tetragonal Mg-In-Ga compound Mg₃In₆Ga₂ (I4/mmm, no. 139) | DFT-r2SCAN | imaginary part of the interband dielectric function at 3 eV: 13 | imaginary part of the interband dielectric function at 5 eV: 2.1
YNi2Sn2 (P4/nmm) | DFT-r2SCAN | imaginary part of the interband dielectric function at 0.5 eV: 49 | imaginary part of the interband dielectric function at 0.75 eV: 31 | imaginary part of the interband dielectric function at 1 eV: 20 | imaginary part of the interband dielectric function at 1.25 eV: 17 | imaginary part of the interband dielectric function at 1.5 eV: 15 | imaginary part of the interband dielectric function at 2 eV: 11
trigonal Nb-V-Sn compound Nb₃V₄Sn₂ (P-3m1, no. 164) | DFT-r2SCAN | imaginary part of the interband dielectric function at 0.5 eV: 51 | imaginary part of the interband dielectric function at 0.75 eV: 50 | imaginary part of the interband dielectric function at 1 eV: 33 | imaginary part of the interband dielectric function at 1.25 eV: 29 | imaginary part of the interband dielectric function at 1.5 eV: 28 | imaginary part of the interband dielectric function at 2 eV: 28
tetragonal Hf-Zr-Au compound HfZr₂Au (P4mm, no. 99) | DFT-r2SCAN | imaginary part of the interband dielectric function at 3 eV: 14 | imaginary part of the interband dielectric function at 5 eV: 7.4
rhombohedral V-Ga-Al compound VGa₁₂Al₆ (R-3, no. 148) | DFT-r2SCAN | imaginary part of the interband dielectric function at 3 eV: 22 | imaginary part of the interband dielectric function at 5 eV: 4.4
monoclinic Y₂HfNbN₄ (yttrium hafnium niobium nitride) (P2/m, no. 10) | DFT-r2SCAN | imaginary part of the interband dielectric function at 0.5 eV: 36 | imaginary part of the interband dielectric function at 0.75 eV: 23 | imaginary part of the interband dielectric function at 1 eV: 30 | imaginary part of the interband dielectric function at 1.25 eV: 20 | imaginary part of the interband dielectric function at 1.5 eV: 10 | imaginary part of the interband dielectric function at 2 eV: 5.3
orthorhombic Sc₃Au₄Ge₂Si₂ (Immm, no. 71) | DFT-r2SCAN | imaginary part of the interband dielectric function at 3 eV: 19 | imaginary part of the interband dielectric function at 5 eV: 7.9
Ag4Zn3 (P6/mmm) | DFT-r2SCAN | imaginary part of the interband dielectric function at 0.5 eV: 43 | imaginary part of the interband dielectric function at 0.75 eV: 17 | imaginary part of the interband dielectric function at 1 eV: 14 | imaginary part of the interband dielectric function at 1.25 eV: 15 | imaginary part of the interband dielectric function at 1.5 eV: 14 | imaginary part of the interband dielectric function at 2 eV: 20
tetragonal Ir-Al compound Ir₄Al (I4/m, no. 87) | DFT-r2SCAN | imaginary part of the interband dielectric function at 3 eV: 23 | imaginary part of the interband dielectric function at 5 eV: 8.2
Co5Pt (P-62m) | DFT-r2SCAN | imaginary part of the interband dielectric function at 3 eV: 17 | imaginary part of the interband dielectric function at 5 eV: 5.5
rhombohedral La₂NiAl₆Si₄ (lanthanum nickel aluminum silicide) (R-3m, no. 166) | DFT-r2SCAN | imaginary part of the interband dielectric function at 3 eV: 18 | imaginary part of the interband dielectric function at 5 eV: 9.8
tetragonal Y₃AsP₂ (I4/mmm, no. 139) | DFT-r2SCAN | imaginary part of the interband dielectric function at 3 eV: 9.0 | imaginary part of the interband dielectric function at 5 eV: 8.8